Computed values

1. CaPdGa2Ge(1 0 0) surface (I4mm, #107), 4.1 Å thick: r2SCAN+SOC vacuum work function 3.67 eV
2. Ni3AsS (Pmc21, #26): r²SCAN mean density of states in a window of roughly ±0.2 eV centred on E_F 0.702 states/eV per atom
3. ThCr2Si2-type BaRu2As2 (I4/mmm), (101) surface, 7.8 Å film: r²SCAN surface energy γ 1.34 J m⁻²
4. Cs2TeCl4I2(1 0 1) surface (I4/mmm, #139), 12.5 Å thick: HISS+SOC computed direct gap E_g,dir 2.774 eV
5. Zr4AlC2Sb (P-6m2, #187), neutral vacant Sb site (Va_{Sb}), 32-atom supercell, elemental reference states: PBEsol defect formation enthalpy ΔH_f 2.10 eV
6. HfZrS2Te2 (Cm): HSE06+D3(BJ) (remark: doubtful: it includes the strain energy of another functional's geometry) formation energy -1.42 eV atom⁻¹
7. Fe2N (P-31m, #162), Al atom occupying a Fe lattice site (Al_{Fe}), Al doping level: 16.7%: SCAN mean density of states in a window of roughly ±0.4 eV centred on E_F 0.729 states/eV per atom, spin polarization ratio near the Fermi energy -22.51 %, M_tot per cell 10.58 μB, highest spin magnetic moment among all atomic sites 2.256 μB
8. LaYAgZn (P4mm, #99): HSE06 mean density of states in a window of roughly ±0.2 eV centred on E_F 0.640 states/eV per atom, mean Fermi velocity ⟨v_F⟩ 3.735 10⁵ m/s